Simulation summary

| Formula | Space group | Case | Method | Remark | Isotropic hyperfine coupling constant of ¹⁷⁷Hf [MHz] | Dipolar ¹⁷⁷Hf hyperfine coupling constant T (A∥ = a$_{iso}$ + 2T) [MHz] |
|---|---|---|---|---|---|---|
| monoclinic HfO$_{2}$ | P2$_{1}$/c | pair made of a S atom occupying an O lattice site and a F atom occupying an O lattice site, charge 0, spin 1/2, on the O site with 3 Hf at a mean 2.08 Å and the O site with 3 Hf at a mean 2.08 Å, about C1 symmetry, nucleus: Hf with 6 O at 2.03 to 2.32 Å and 1 S at 2.40 Å, 4.45 Å from the atom with the most spin | PBEsol on HSE06 geometries | hardly checked against measurements for such a metal; this charge is never the stable one; the orbital term is left out, and may be large; the isotropic part lacks core polarization | 9.06 | 0.46 |